r2SCAN gives an O vacancy with 2 N in place of 2 O beside it near the interface of amorphous SiO2 on β-Ga2O3(-201) (1.0 Å into the β-Ga2O3 from interface 1) (remark: one site in one model; the defect moves or rebonds away from this site; includes a wider rearrangement of the stack; not checked against measurements) a passivation reaction energy (negative if exothermic) exchanging atoms with N2 molecules and O2 molecules (Fermi level at mid-gap of β-Ga2O3) of 5.99 eV.